{"formula": "O vacancy with 2 H atoms added near the interface between HfO2 and Ge(001)", "case": "0.4 Å deep in a-HfO2 from interface 1 (top (001) surface of Ge)", "xc": "HSE06", "remark": "one site in one model; the passivant doesn't stay bonded at the defect; includes a wider rearrangement of the stack; this method missed its lab check", "(+2/0) charge transition level above the Ge VBM [eV]": 0.58}
{"formula": "O vacancy close to the Ge(001)/GeO2 interface", "case": "at a depth of 0.4 Å in amorphous GeO2 from interface 1", "xc": "HSE06", "remark": "one site in one model; one charge is only metastable; this method missed its lab check", "(+2/+1) charge transition level above the Ge VBM [eV]": -0.17, "(+2/0) charge transition level above the Ge VBM [eV]": -0.30, "(+1/0) charge transition level above the Ge VBM [eV]": -0.42, "(0/-1) charge transition level above the Ge VBM [eV]": 1.01, "(0/-2) charge transition level above the Ge VBM [eV]": 0.78}